| formula | space group | theory | mean energy of a set of vacancies [eV] |
|---|---|---|---|
| orthorhombic SmNiSi3 | Cmmm | r2SCAN meta-GGA | 2.11 |
| CaLa2Bi2 | I4/mmm | r2SCAN meta-GGA | 0.92 |
| Ir2MnSi | I4/mmm | r2SCAN meta-GGA | 0.59 |
| tetragonal TiZn2Ga | P4/mmm | r2SCAN meta-GGA | 1.71 |